Formula, Case, Functional, Remark, Result
wurtzite Zn0.67Mg0.33O with Se on 2.08% of the anion sites, "stress-free, one quasi-random Zn32Mg16O47Se cell, lowest unconstrained path found for polarization reversal in 48 formula units", DFT (r2SCAN), not checked against measurements, switching barrier 58.0 meV per formula unit
wurtzite-type GaN with magnesium substituted on 16.7% and zirconium on 16.7% of the cation sites, "(0001) film at +2% biaxial strain, one quasi-random Ga32Mg8Zr8N48 cell, uniform polarization reversal through the layered hexagonal structure", DFT (PBEsol), not checked against measurements, "switching barrier 223.2 meV per formula unit; energy of the reversed state relative to the start, with the dopants left in place -0.8 meV per formula unit; spontaneous polarization (half the charge switched along c) 108.5 μC/cm²"